Calculated properties

## Si(100)-(2×1), with one H on each dimer atom, etch step (*Si)2(*SiH)SiH + HF(g) → (*Si)2SiHF + *SiH2 (HF breaking the Si-Si dimer bond), 1.18 nm² cell
HSE06-D3(BJ)//r²SCAN+rVV10 results
remark: r2SCAN+rVV10 missed its lab check on barriers
ΔE‡ relative to the adsorbed state: 1.61 eV
energy of the transition state relative to the isolated reactants: 1.43 eV
energy barrier for the back reaction: 2.51 eV
effective activation energy Ea,eff (largest uphill climb from any state to a later one): 1.61 eV